DFT results

We ran DFT (PBEsol) on Co₅Ge₄Ni (#6) and found that its volume per atom is 12.5 A^3/atom.
We ran r2SCAN+D3(BJ) on C₄H₈N₂OS (#14) (at 2 GPa) and found that its calculated smallest valence-to-conduction band gap at the same k-point is 3.138 eV.
When CrRhPtPd (P4mm) (+3% biaxial strain in the (100) plane, other dimensions held) is calculated with r2SCAN meta-GGA, the magnetic moment per atom is 0.00 μ_B/atom.
We ran DFT (PBEsol) on CoCu₂Se₃ (#59) and found that its reflectivity at 589 nm is 52.28 %, its RI at 589 nm is 2.004, its extinction coefficient k at 589 nm is 2.788, its RI at 193 nm is 1.643 and its extinction coefficient k at 193 nm is 1.600.
We ran vdW-DF3-opt1 on Co4CuSe8 (F-43m) (+2.4% uniaxial strain along [001], other dimensions held) and found that its N(E) within ~0.4 eV of EF is 0.564 states/eV per atom, its energy difference ΔE with respect to the unstrained lattice is 2.560 meV/atom and its uniaxial stress (tension positive) is 2.303 GPa.
We ran DFT (PBEsol) on CoInMn₂ (#216) (+1.2% biaxial strain in the (001) plane) (remark: doubtful) and found that its volume per atom is 13.4 A^3/atom.
We ran r2SCAN meta-GGA on ZrPtSi (Pnma) (+2.4% uniaxial strain along [100]) and found that its calculated band-gap energy is 0.00 eV.
When γ''-NbNi3 (I4/mmm) is calculated with DFT (PBEsol), the E_f is -0.32 eV per atom. Experiment gives NbNi3 (δ) a formation enthalpy of -130 kJ/mol.
When InAl7As7P (Cm) is calculated with vdW-DF2, the calculated smallest valence-to-conduction band gap at the same k-point is 1.754 eV.
We ran rev-vdW-DF2 on Pt₂Se₆Sn (#12) (remark: doubtful: the gap is so narrow that the bands may be inverted) and found that its me* is 0.38 mₑ.
We ran MACE-MPA-0 (machine-learned potential) on Pt₃Ta₄ (#191) and found that its E_f is -0.47 eV per atom.
When Ag₂AlGaGeO₆ (#5) is calculated with r2SCAN meta-GGA, the directionally averaged hole effective mass (harmonic mean) is 2.003 mₑ and the median optical excitation energy is 8.307 eV.
We ran PET-OMAD-S (machine-learned potential) on CuCdHgGaSe4 (I-4) (remark: without LO-TO splitting) and found that its top zone-centre optical mode is 224 cm^-1.
When CsRbK2Ca4As4 (I4mm) is calculated with TASK, the calculated band-gap energy is 3.22 eV.
When Ag₂CaSi₂ (#139) (+1.2% biaxial strain in the (100) plane) is calculated with HSE06 hybrid DFT, the volume per atom is 19.5 A^3/atom.
When AgMo (#166) is calculated with DFT-LDA, the E_f is 0.46 eV per atom.
When LaCuP (P63/mmc) is calculated with PET-OMAD-S (machine-learned potential), the c44 is 72.88 GPa, the ν (Hill average) is 0.186, the polycrystalline longitudinal elastic wave velocity vl is 5.371 km s⁻¹, the isotropic aggregate VS is 3.337 km s⁻¹ and the elastic-constant Debye temperature TD is 408.8 K.
When ordered GaAs₀.₇₅Sb₀.₂₅ (#115) is calculated with GFN1-xTB (tight binding), the shear modulus (VRH average) is 23.61 GPa, the Hill-averaged Young's modulus is 62.20 GPa, the c11 is 87.24 GPa, the c12 is 38.33 GPa, the c13 is 44.42 GPa and the c33 is 82.26 GPa.
We ran DFT (PBEsol) on HfNiSi₃ (#10) and found that its bulk modulus B0 is 162 GPa.
We ran DFT (PBEsol) on CeMg₄NdSi₄ (#139) and found that its magnetic moment per atom is 0.40 μ_B/atom.
We ran r2SCAN0 on Ge3SeTe2 (Immm) and found that its calculated band-gap energy is 0.76 eV.
We ran r2SCAN+SOC on HfMo₂N₂ (#71) and found that its E_f is -0.74 eV per atom.
When C₆HfNb₂Ta₆ (#71) is calculated with PET-MAD-S 1.6 (machine-learned potential), the E_f is -0.74 eV per atom.
When GeLiZr (#139) is calculated with PET-OMat-S (machine-learned potential), the c44 is 41.15 GPa, the ν (Hill average) is 0.241, the polycrystalline longitudinal elastic wave velocity vl is 5.012 km s⁻¹, the isotropic aggregate VS is 2.927 km s⁻¹ and the elastic-constant Debye temperature TD is 368.7 K.
When sulfur (S) (#154) (+3% biaxial strain in the (11-20) plane) is calculated with HSE06+D3, the calculated band-gap energy is 3.09 eV. In the lab, unstrained S (Fddd) shows a band gap of 2.6 eV (300 K).
We ran DFT (PBEsol) on Fe3In4 (C2/m) and found that its cell parameter a is 12.16 Å, its b is 4.234 Å, its unit-cell edge length c is 5.343 Å, its mass density is 8.170 g cm⁻³, its average nearest-neighbour interatomic distance is 2.584 Å and its conventional-cell β is 112.1 deg.
We ran DFT (PBEsol) on F₁₄In₂SbSc₃ (#44) (at 5 GPa) and found that its volume per atom is 14.1 A^3/atom.
We ran HSE06 hybrid DFT on La3CoInS7 (P63) (no spin) (remark: doubtful: the gap is so narrow that the bands may be crossed or inverted) and found that its calculated band-gap energy is 0.11 eV.
We ran r2SCAN meta-GGA on AgAl₅CuPt (#99) (-1.5% uniaxial strain along [001]) and found that its mean strain normal to the load axis is 0.488 %.
When TeZr₂ (#63) (-3% biaxial strain in the (010) plane) is calculated with r2SCAN meta-GGA, the volume per atom is 21.6 A^3/atom.
We ran MACE-MPA-0 (machine-learned potential) on AgIr₂Mg₆ (#164) and found that its bulk modulus B0 is 84 GPa.
We ran r2SCAN meta-GGA on Cd₃Pt (#139) and found that its N(E) within ~0.2 eV of EF is 0.280 states/eV per atom, its Fermi velocity averaged over the Fermi surface is 10.57 10⁵ m/s, its shear modulus (VRH average) is 31.13 GPa, its Hill-averaged Young's modulus is 85.32 GPa, its c11 is 131.8 GPa and its c12 is 108.4 GPa.